Calculated properties

Formula	Symmetry	System	Method	Size of cubic forces relative to harmonic forces in per cent for classical thermal motion	Four-phonon percentage of the total scattering rate of heat-carrying phonons	Percent of lattice heat conduction due to interband phonon tunneling
SrGeSeO6	P312	at 600 K	r2SCAN	16	9	7
Rb2MnO3	Cmcm	at 300 K	r²SCAN+U	21	20	13